Calculated properties

crystal	symmetry	case	method	remark	result
GeTiO3	R-3, No. 148	2D sheet, 1 layer	HSE	-	EA 3.62 eV
Si3Ge2Sn	P3m1	(11-20) surface, 8.1 Å film, hydrogen-capped	DFT-LDA	-	EA 3.27 eV
Sc4InN5	C2/m, No. 12	Se substituting for N (next to 2 In and 4 Sc), 1 in 15	DFT-LDA	doubtful: it includes the strain energy of another functional's geometry	substitution energy 3.47 eV
Zn2SSe(11-20) slab	P3m1, No. 156	5.8 Å film	DFT-LDA	-	surface energy γ 0.61 J/m²
Ge5Si3	P1, No. 1	-	HSE06@PBE	-	calculated largest energy gap near the Fermi level 0.843 eV; calculated electronic gap between occupied and empty levels 0.843 eV
Hf2CN(110) slab	P4/mmm, No. 123	6.8 Å film	GGA-PBEsol	-	surface energy γ 1.82 J/m²
tantalum phosphide (TaP)	P-6m2, No. 187	(11-20) surface, 6.6 Å film	WC	doubtful: it includes the strain energy of another functional's geometry	surface energy γ 2.84 J/m²
rock salt tin selenide(110) slab	Fm-3m, No. 225	18.9 Å film	WC	doubtful: it includes the strain energy of another functional's geometry	surface energy γ 0.44 J/m²
R8 germanium	-	neutral lattice vacancy (site 1 of 2), 32-atom cell	SCAN	-	density of states N(E) averaged over approximately E_F ± 0.4 eV 0.229 states/eV per atom
Co5Ge2Si3	C2/m, No. 12	-	PET-OMat-S (machine-learned potential)	-	formation enthalpy -0.25 eV atom⁻¹
Ti3AlN4(11-20) slab	P3m1, No. 156	6.4 Å film	GGA-PBEsol	-	density of states N(E) averaged over approximately E_F ± 0.2 eV 0.420 states/eV per atom
Al7P3Sb2As2	P1	-	PBE+D3	doubtful: it includes the strain energy of another functional's geometry	mixing energy relative to Al7P3As4 and Al7P3Sb4 in the C2 structure 8.883 meV per atom